First-principles data

formula  symmetry  system  experimental value  theory  remark  result
L12 InPt3  Pm-3m  (111)-plane biaxial strain: -1.6%  unstrained InPt3 (Cu3Au type, Pm-3m): band gap = 0 eV (a metal, no gap)  revPBE  -  calculated electronic band gap 0.00 eV
Hf3Si3As8  C2  -  -  DFT-r2SCAN  -  cell volume per atom 22.3 Å³ per atom
ordered In0.5Al0.5P0.5As0.5  R3m  (0001)-plane biaxial strain: +1%  -  PET-OMAD-S+D3(BJ) (machine-learned potential)  -  cell volume per atom 23.7 Å³ per atom
ordered Mg0.2Cd0.8O  I-4m2  -  -  PBE+U  doubtful: the gap is so narrow that the bands may be crossed or inverted  calculated electronic band gap 0.11 eV
rutile SnO2  P42/mnm  -  band gap = 3.5 eV (approximate)  DFT-r2SCAN  -  calculated minimum direct band gap 1.216 eV
ordered Ge0.8Si0.2  C2/m  (100)-plane biaxial strain: -0.8%  -  PET-OMat-S (machine-learned potential)  -  cell volume per atom 22.8 Å³ per atom
tetragonal PbTiO3  P4mm  -  -  mBJ  -  calculated electronic band gap 2.40 eV
YAlO3  R32  -  -  AM05  -  average electron effective mass 0.48 m₀
Cd2HgS2Se  Imm2  -  -  DFT-PBE  -  cell volume per atom 27.8 Å³ per atom
BN  P63/mmc  (0001)-plane biaxial strain: -1%  unstrained BN (hexagonal (B12), P63/mmc): a = 2.51, c = 6.7 Å; unstrained BN (hexagonal h-BN, P63/mmc): density = 2.286 g/cm³ (X-ray)  rVV10  -  lattice parameter a 2.491 Å; theoretical density 2.297 g/cm³; average nearest-neighbor distance ⟨dNN⟩ 1.438 Å; shortest bond length from B to its first coordination sphere 1.438 Å; largest B–ligand distance in the first coordination shell 1.438 Å; ε⊥ (normal to the (0001) plane) -0.166 %
K2TaNbO6  R3m  +4.5% biaxial strain in the (0001) plane  -  DFT-PBE  -  average electron effective mass 1.67 m₀
AsGa6P2Sb3  Pmm2  -  -  RPBE  doubtful: the gap is so narrow that the bands may be inverted  average electron effective mass 0.04 m₀